First-principles data

CsKCoF4 in No. 1 was studied in PBE+U, where its net moment equals 0.00 μB per atom.